Computed values

formula	symmetry	theory	net magnetic moment μ [Bohr magnetons per atom]
Mo3S7Br4	C2/m	r2SCAN+D4	0.0
SnLa2O	Pnma	r²SCAN	0.0
HfCu6Zn2Al2Si2	Immm	r²SCAN	0.0
AlSi2B4O6N4H	P-1	r²SCAN	0.0